bare monoclinic ZrO2(-111), Cl atom (bonded to Al, and to Zr of the surface; one of 2 alike) of intact adsorbed AlCl3, coverage 0.75 per nm²
functional: PBEsol ΔSCF on r2SCAN+rVV10 geometries
remark: its lab check passed, but had no case like this; at best metastable, as a reacted form is lower
E_B(Cl 2p3/2) (adsorbate-free surface E_vac = 0, calibrated to one experimental line): 204.36 eV

non-crystalline Ga-Zn oxide of metal composition Ga:Zn = 1:1, Ga atom (bonded to 4 O; 3.50 Å from the defect) at an O vacancy holding one H (charge +1; as H on metal; the missing O was bonded to 2 Ga and 1 Zn; nearest metals Ga at 1.5 Å, Ga at 2.1 Å, Zn at 2.3 Å, Ga at 3.3 Å and Ga at 3.4 Å)
functional: HSE06 on r2SCAN geometries
remark: such values missed their lab check; a learned potential made the glass; the sign means little, as η is near 1
nuclear quadrupole coupling constant C_Q of ⁷¹Ga: 10.2 MHz

hydroxylated α-Al₂O₃(0001) surface with 5.1 terminal and 5.1 bridging OH groups per nm², surface Al atom (bonded to 4 O, and to O of the adsorbate; 1.6 Å below the adsorbate-free surface's top heavy atom) beside intact adsorbed MeOH, areal coverage of 0.73 per square nanometer
functional: HSE06 ΔSCF on r2SCAN+rVV10 geometries
remark: a bond of the surface opens
Al 2p3/2 binding energy shift relative to the substrate peak: 0.77 eV

amorphous SiO₂ with a surface OH density of 4.1 nm⁻², band of the bend of OH bonded to Si (mixed with the motion of the slab's own bonds; the higher in wavenumber of 2 such; one mode per cell) at the reacting site before the step O-H* + SiMe3Cl → O-SiMe2Cl* + CH4, 1.5 nm² supercell
functional: r2SCAN+rVV10
remark: such values missed their lab check in r2SCAN+rVV10; one small patch, and a learned potential made the glass; less sure, as it couples to atoms that were held
harm. freq.: 868 cm^-1

non-crystalline In-Ga oxide of metal composition In:Ga = 1:1, In atom (bonded to 5 O; 3.99 Å from the defect) at an O vacancy holding two H (charge +2; as one H on metal and a hydroxyl; the missing O was bonded to 3 Ga; nearest metals Ga at 1.9 Å, Ga at 2.0 Å, Ga at 2.4 Å, In at 3.3 Å and Ga at 3.3 Å)
functional: LAK on r2SCAN geometries
remark: such values missed their lab check, which had only other elements; a learned potential made the glass
quadrupole coupling constant C_Q of ¹¹⁵In: -171 MHz

amorphous In-Ga-Zn oxide (In:Ga:Zn = 1:2:1), O atom (bonded to 1 In and 2 Ga at 1.83 to 2.17 Å) (the lower in coupling of 2 such), defect-free, quenched sample 5
functional: r²SCAN
remark: such values missed their lab check; a learned potential made the glass
¹⁷O quadrupole coupling constant (C_Q): 5.34 MHz
electric field gradient asymmetry parameter: 0.37

Zn adatom at a close-packed Au(100) step
functional: transition-state theory on PBEsol with r2SCAN+rVV10's prefactor
remark: the same calculation in r2SCAN+rVV10 missed its lab check on barriers
rate constant k(25 °C) per path for hops along the step's lower edge: 2600 s⁻¹
rate constant k(100 °C) per path for hops along the step's lower edge: 190000 s⁻¹
rate constant k(250 °C) per path for hops along the step's lower edge: 2.5e+07 s⁻¹
rate constant k(400 °C) per path for hops along the step's lower edge: 3.7e+08 s⁻¹

3C-SiC [F-43m], B on Si's site next to a vacancy of Si, in its lowest form at each charge
functional: r²SCAN
remark: the spin is unsure; not checked against measurements
defect relaxation volume in charge state -1 at E_F = E_VBM: -3.2 Å^3
defect relaxation volume in charge state -1 at E_F = E_CBM: -2.7 Å^3
lowest (most negative or least positive) strain derivative of the formation energy among defect orientations, (001) biaxial tension, charge state -1, Fermi level at the valence band maximum: 35 meV/%
max. slope of formation energy vs. (001) biaxial tensile strain across orientational variants of the defect, q = -1, E_F = VBM: 74 meV/%
rate of change of the formation energy with uniaxial-stress tensile strain along [110], q = -1, Fermi energy at the valence band edge, lowest value over orientations: 18 meV/%
max. dE_f/dε over orientations (uniaxial stress ∥ [110], tensile ε > 0, q = -1, E_F = E_VBM): 39 meV/%

the reaction SiH3CH3* → SiH2CH3* + H* on Co/Si-terminated CoSi(100) precovered with 3.4 CO per nm², 1.17 nm² cell
functional: rev-vdW-DF2
remark: not checked against measurements
reaction energy with each species adsorbed separately: -0.19 eV

non-crystalline In-Zn oxide of metal composition In:Zn = 1:2, In atom (with a share of the trapped electrons; neighbours O at 2.10, 2.14 and 2.15 Å; nearest metal Zn at 2.64 Å; 2.72 Å from the defect) at interstitial H (charge -1; as a hydroxyl; nearest metals Zn at 2.2 Å, Zn at 2.4 Å, Zn at 2.5 Å, In at 2.7 Å and In at 2.7 Å)
functional: r²SCAN
remark: such values missed their lab check, which had only other elements; a learned potential made the glass; metals trap two of the electrons, and in HSE06 such forms are almost never as stable as charge +1; includes a lasting rearrangement of the glass
quadrupole coupling constant C_Q of ¹¹⁵In: -183 MHz
electric field gradient asymmetry parameter: 0.39

orthorhombic antimony selenide [#62], substitutional Re impurity at the Sb site (Re_{Sb}), substitutional on Wyckoff letter c (multiplicity 4), selenium coordination number 5, mean neighbour distance 2.84 Å
functional: r2SCAN+rVV10
remark: this charge state isn't settled
nearest-neighbour Re–Se distance, charge state +4: 2.26 angstrom
distance of the Re atom from the lattice site, charge +4: 0.74 angstrom
nearest-neighbour Re–Se distance, charge state +3: 2.26 angstrom
distance of the Re atom from the lattice site, charge +3: 0.80 angstrom
nearest-neighbour Re–Se distance, charge state +1: 2.37 angstrom
distance of the Re atom from the lattice site, charge +1: 0.43 angstrom

Co interstitial in a-Nb₂O₅, charge state q = +1, lowest-energy site per supercell, averaged over supercells
functional: r²SCAN
remark: this method missed its lab check; a learned potential made the glass; an electronic state is unsure
nearest-neighbor distance of Co: 1.96 angstrom